ordered CdTe$_{0.25}$S$_{0.75}$ in Pmn2$_{1}$, #31 by r²SCAN+rVV10 → shear modulus 15 GPa, Young's modulus 41 GPa
MgCd$_{2}$Te$_{3}$ in Cc, #9, temperature: 300, mass of: Mg, mass: 112.4 by Boltzmann equation in r²SCAN+rVV10, with Mg's mass set to 112.4 → mean lattice thermal conductivity at 300 K by the Boltzmann equation in r2SCAN, with one element's mass changed 4.39 W/(m K), lattice thermal conductivity in its best direction at 300 K by the Boltzmann equation in r2SCAN, with one element's mass changed 4.66 W/(m K), lattice thermal conductivity in its worst direction at 300 K by the Boltzmann equation in r2SCAN, with one element's mass changed 4.24 W/(m K), ratio of the best direction's lattice thermal conductivity to the worst's at 300 K by the Boltzmann equation in r2SCAN, with one element's mass changed 1.10, mean lattice thermal conductivity with one isotope of each element at 300 K by the Boltzmann equation in r2SCAN, with one element's mass changed 4.44 W/(m K), mean width of the phonons, as a share of their frequency, at 300 K by the Boltzmann equation in r2SCAN, with one element's mass changed 2.20 %
NaPrO2 in I41/amd by r²SCAN → formation energy -2.85 eV per atom
(100) Sc$_{2}$UO$_{6}$ surface in P4$_{2}$/mnm, #136 by r²SCAN → surface energy 1.19 J/m²
FePtSbO$_{6}$ in P-31c, #163 by r²SCAN+U → free path beyond which half of the heat is carried at 300 K by the Boltzmann equation in r2SCAN+U 55.1 nm, share of the heat-carrying phonons' scattering that is by four-phonon collisions at 300 K by the Boltzmann equation in r2SCAN+U 3.5 %
Nb$_{5}$B$_{6}$ in Cmmm, #65 by anisotropic Eliashberg theory in r²SCAN → superconducting temperature by anisotropic Eliashberg theory in r2SCAN, with any correction for spin-orbit coupling 0.1 K
ZrGe2 in Cmcm, (021) surface by GGA-PBEsol → surface energy 1.29 J/m²
TbFe4Al8 in I4/mmm, no. 139 by r²SCAN (remark: 4f levels left out) → theoretical band gap 0.00 eV